DFT results

Within LAK + Boltzmann transport with a constant relaxation time, L12 ScPt3 (structure optimized with r2SCAN) (remark: the same calculation in r2SCAN missed its lab check on Hall coefficients for a constant mean free path) is found to have an ordinary Hall coefficient for ωcτ ≪ 1 at 295 K (RH < 0 for electrons) of 2.15 ×10⁻¹⁰ m³/C.
An Al vacancy defect next to O at the N position in aluminum nitride (-1 charge state, S = 1/2, symmetry close to C1) was studied in PBEsol on HSE06 geometries, where its total aluminum spin population equals 0.02 electrons, its total nitrogen spin population equals 0.98 electrons and its total oxygen spin population equals 0.00 electrons.
Within detailed balance with unit sticking on optB88-vdW//rev-vdW-DF2, MoOCl2 on Mo(110) (remark: the same calculation in rev-vdW-DF2 missed its lab check on binding energies; some starts fell apart, so it may be short-lived) is found to have a log10(kd/s⁻¹) for desorption at 200 °C of -34.2, a log10(kd/s⁻¹) for desorption at 300 °C of -25.0 and a log10(kd/s⁻¹) for desorption at 400 °C of -18.6.
gaseous LaF was studied in r2SCAN-D4//PBE0-D3(BJ), where its triplet energy relative to the singlet state equals -0.2 kJ mol⁻¹.
Within r2SCAN with semicore states, an O atom (bonded to 3 In and 1 Ga at 1.88 to 2.31 Å) in amorphous InGaZnO4 quenched at 3 K/ps (quenched sample no. 5, free of defects) (remark: such values missed their lab check; a learned potential made the glass) is found to have a ¹⁷O quadrupole coupling constant (C_Q) of 2.79 MHz.
Within ωB97X-D3(BJ), gaseous Si(CH2Ph)(OMe)3⁺ (doublet, cation of: (benzyl)trimethoxysilane) is found to have a central atom–ligand distance d(Si–C) of 1.949 Å, a central atom–ligand distance d(Si–O) of 1.611 Å, a smallest C–Si–O bond angle of 102 °, a maximum C-Si-O angle of 109 °, an O-Si-O bond angle (min.) of 110 ° and a widest angle at silicon between two Si–O bonds of 116 °.
Within rev-vdW-DF2, COOH* → CO2* + H* on Ni/Si-terminated NiSi(111) (remark: not checked against measurements) is found to have a reaction energy relative to isolated adsorbed species, without coadsorbate interactions of -0.55 eV.
gaseous WF4(NH2)⁻ (triplet, anion of: amidotetrafluorotungsten) was studied in PBE0-D3(BJ)//ωB97X-D3(BJ) (remark: the singlet is spin-contaminated, so the true gap is probably about twice this), where its singlet–triplet splitting ΔEST (singlet minus triplet, no ZPE) equals 0.28 eV.